Compound	Space group	Theory	Remark	Maximum zone-center phonon frequency (no LO-TO splitting) [cm-1]
hexagonal magnesium lanthanum zinc phosphide (Mg₂LaZnP₃)	P6₃/mmc, hexagonal	PET-MAD-S 1.6 (machine-learned potential)	without LO-TO splitting	396